DFT results

HSE06 with spin–orbit coupling run on hexagonal cadmium(II) telluride, electrons as charge carriers finished: Seebeck coefficient S at T = 600 K and doping concentration 1e+18 cm⁻³ = -294 μV/K, Seebeck coefficient S at T = 600 K and doping concentration 1e+19 cm⁻³ = -125 μV/K
r2SCAN meta-GGA run on Ti₄C₃N (space group Pm3̄m), at 300 K (remark: metallic, and in good metals electrons carry most of the heat; the lattice part leaves out scattering by electrons, so may be too high) finished: electronic contribution to the thermal conductivity at 300 K (Wiedemann–Franz law) = 48 W/(m·K), lattice thermal conductivity = 39 W/(m·K), phonon thermal conductivity of the isotopically pure crystal = 42 W/(m·K), κ_lat (grain size 100 nm) = 21 W/(m·K), lattice thermal diffusivity αL = 14 mm²/s, CV = 2.89 MJ/(m³ K), heat-capacity-weighted anharmonic phonon linewidth as a percentage of frequency = 0.61
r²SCAN+rVV10 run on tripotassium arsenide (space group P6₃/mmc) (remark: has imaginary modes) finished: most negative vibrational frequency of the lattice = -20 cm-1, upper limit of the phonon spectrum = 159 cm-1, highest longitudinal-optic mode frequency at the Brillouin zone centre = 159 cm-1
PBEsol with spin–orbit coupling run on Pt₇Sb (space group Fm3̄m) finished: temperature coefficient of resistivity at 300 K = 0.34 % per K, ρ(77 K) = 11 micro-ohm cm, electrical resistivity ρ at 300 K of a 8 nm wire oriented along the most favourable of the three axes = 65 micro-ohm cm, 300 K current-weighted mean free path of conduction electrons = 3.2 nm, Drude relaxation time at 300 K = 9.1 fs, electronic contribution to the thermal conductivity at 300 K (Wiedemann–Franz law) = 14 W/(m·K)